DFT results

r²SCAN+rVV10 gives HF-modified α-MoO3(010) (10.8 molecules/nm² adsorbed on the bare surface) (1.29 nm² cell) (remark: a rebuilt layer, which a real surface needn't reach; the slab may be too thin) a mean Bader charge on the unmodified surface, lifted O bonded to 3 added H of -0.83 e and a mean Bader charge of lifted surface O bonded to 3 H from the added atoms, after modification of -1.25 e.
r²SCAN+rVV10 predicts that GaN(0001):F (3 F per 4 top Ga) + 7.6 HF nm⁻² (1.05 nm² cell) (remark: a rebuilt layer, which a real surface needn't reach; the polar slab has an unscreened field) has a mean Bader charge on the unmodified surface, lifted Ga bonded to 3 added F of 1.80 e, a mean Bader charge of lifted surface Ga bonded to 3 F from the added atoms, after modification of 2.18 e, a mean length of the intact back bonds to F before the modification (lifted surface Ga bonded to 3 F of the added atoms) of 1.950 Å and a mean length of the intact back bonds to F after the modification (lifted surface Ga bonded to 3 F of the added atoms) of 1.936 Å.
r²SCAN+rVV10 gives hydroxylated α-Al2O3(1-102), with 4.1 terminal OH and 4.1 bridging OH per nm², after adsorbing 6.6 HF per nm² (1.22 nm² cell) (remark: a rebuilt layer, which a real surface needn't reach; the starting surface has a lower form) a pre-modification mean Bader charge of surface O that becomes bonded to 1 added H of -1.58 e, a mean net atomic charge (Bader) after modification, surface O with 1 added H neighbours of -1.45 e, a mean interatomic distance, prior to modification, along the O–Al back bonds that stay intact, for surface O binding 1 added H of 1.853 Å and a ⟨d(O–Al)⟩ of the intact back bonds after modification for surface O bonded to 1 of the added H atoms of 1.982 Å.
r²SCAN+rVV10 predicts that InP(110) slab, initially bare, with F surface coverage of 16.3 atoms per square nanometre (1.47 nm² cell) (remark: a rebuilt layer, which a real surface needn't reach) has a pre-modification mean Bader charge of surface P that becomes bonded to 6 added F of -0.82 e and a mean net atomic charge (Bader) after modification, surface P with 6 added F neighbours of 4.02 e.